According to r2SCAN+rVV10, the reaction O-WF5* + H2Se → O-WF4(SeH)* + HF (co-reactant's ligand exchange; following O-H* + WF6 → O-WF5* + HF; the grafted W is bonded to one O of the surface) on (101) face of α-cristobalite (SiO<sub>2</sub>) bearing 4.9 single silanols (≡Si–OH) per square nanometre (periodic cell with a 1.63 nm² cross section) (remark: so low a frequency is only rough) has a transition-state ν<sub>imag</sub> (lower bound) of 124 cm^-1. At the r2SCAN+rVV10 level, the etch step *Al + *OH + HF(g) + H2O(g) → *Al-F + H2O(g) + H2O(g) (HF turning OH into H2O, with H2O as the proton's relay) on AlN(10-10) with each topmost Al capped by one OH and each topmost N by one H (periodic slab with a lateral area of 0.93 nm²) (remark: the surface is metastable, as it has a lower form) shows a transition-state imaginary frequency ν‡ (lower limit) of 553 cm^-1.